Formula; Space group; Method; Electron band mass [m_e]
PtBrCl₂; #15; GGA-PBEsol; 0.55